DFT results

We ran r2SCAN+rVV10 shifted to the HSE06 gap on Rb3Ag3P2 [R-3m] and found that its theoretical offset of the absorption onset above the band gap is 0.02 eV, its photon energy hν at the 10 per micron onset of direct absorption is 2.48 eV, its 589 nm absorption coefficient due to k-conserving transitions is 2.9 per μm and its η_max of an ideal 0.5 μm thick solar cell (direct transitions only) is 22.0 %. When CaCeAc2P4 [P2/m] is calculated with r2SCAN+rVV10 shifted to the HSE06 gap, the theoretical offset of the absorption onset above the band gap is 0.09 eV, the photon energy hν at the 10 per micron onset of direct absorption is 1.00 eV, the 589 nm absorption coefficient due to k-conserving transitions is 34 per μm and the η_max of an ideal 0.5 μm thick solar cell (direct transitions only) is 9.7 %.